Calculated properties

## MoLiSbO6 [Pbcn]
HSE06 results
calculated least direct gap: 3.09 eV

## Pb3RhSr [P4/nmm]
PBEsol results
volume: 28.1 Å³ per atom

## NbAu3Te4 [P-43m], temperature: 300, bands: hse06, carriers: electrons, doping: 19
r2SCAN's bands fitted to HSE06's (with spin-orbit coupling) results
band gap of the bands used, in HSE06 with spin-orbit coupling: 1.50 eV

## Pt2CaNaP2 [Imm2]
isotropic Eliashberg theory in PBEsol results
superconducting temperature by isotropic Eliashberg theory: 5.1 K